Sc5GeAs2 (space group Pnma) by r²SCAN+rVV10 -> computed bandgap energy 0.00 eV